Calculated properties

## ZnO(000-1) with a Zr<sub>3</sub>Ir overlayer
r²SCAN with HSE06 band edges results
remark: this method failed its lab check
barrier height Φ<sub>Bn</sub>: -0.24 eV
barrier height Φ<sub>Bp</sub>: 2.73 eV

## tetragonal Zr<sub>2</sub>Ni(110)/orthorhombic AlGaN<sub>2</sub>(010) [wurtzite (10-10)] contact
r²SCAN+rVV10 with HSE06 band edges results
remark: this method failed a lab check: a barrier's change between two metals on one substrate
barrier height Φ<sub>Bn</sub>: 1.26 eV
barrier height Φ<sub>Bp</sub>: 3.13 eV

## orthorhombic Fe<sub>3</sub>Al<sub>2</sub>Si<sub>4</sub>(010)/tetragonal CdZnTe<sub>2</sub>(112) [zincblende (110)] contact
r²SCAN+rVV10 with HSE06 band edges results
remark: this method failed a lab check: a barrier's change between two metals on one substrate
barrier height Φ<sub>Bn</sub>: 0.36 eV
barrier height Φ<sub>Bp</sub>: 1.17 eV

## rhombohedral Bi(0001)/hexagonal WS<sub>2</sub>(0001) contact
r²SCAN+rVV10 with HSE06 band edges results
remark: this method failed a lab check: a barrier's change between two metals on one substrate
barrier height Φ<sub>Bn</sub>: 0.24 eV
barrier height Φ<sub>Bp</sub>: 1.27 eV

## 6H-SiC(0001) with a Ni overlayer
r²SCAN with HSE06 band edges results
remark: this method failed its lab check
barrier height Φ<sub>Bn</sub>: 1.32 eV
barrier height Φ<sub>Bp</sub>: 1.59 eV
measured: Ni on SiC (6H): Schottky barrier for electrons = 1.5 eV ((0001) face, n-type, Si-face, as-deposited contact), Schottky barrier for holes = 1.36 eV (p-type, I-V)

## AlAs(001) with a Ni<sub>3</sub>Sb overlayer
r²SCAN with HSE06 band edges results
remark: this method failed its lab check
barrier height Φ<sub>Bn</sub>: 0.99 eV
barrier height Φ<sub>Bp</sub>: 1.01 eV

## AlGaSb<sub>2</sub>(001) with a CrSi overlayer
r²SCAN with HSE06 band edges results
remark: this method failed a lab check: a barrier's change between two contacts on one III–V crystal; this method failed a lab check: a barrier's change between two nitrides or other such compounds on Si or Ge
barrier height Φ<sub>Bn</sub>: 0.16 eV
barrier height Φ<sub>Bp</sub>: 0.69 eV

## a-Y<sub>0.8</sub>Ta<sub>0.2</sub>O<sub>1.7</sub> on top of SiGe<sub>3</sub>
r²SCAN with hybrid band edges results
remark: a learned potential made the glass; this method failed its lab check
electron barrier from SiGe<sub>3</sub> into Y<sub>0.8</sub>Ta<sub>0.2</sub>O<sub>1.7</sub>: 2.164 eV
hole barrier from SiGe<sub>3</sub> into Y<sub>0.8</sub>Ta<sub>0.2</sub>O<sub>1.7</sub>: 2.856 eV